| compound | space group | system | method | remark | surface energy [J/m²] |
|---|---|---|---|---|---|
| (101)-oriented MgY₈S₄ surface | I4/m, No. 87 | 11.0 Å thin film | DFT (PBEsol) | - | 1.23 |
| (100)-oriented ZrIn₂Al surface | I4/mmm, No. 139 | 8.2 Å thin film | HISS | doubtful: it includes the strain energy of another functional's geometry | 1.52 |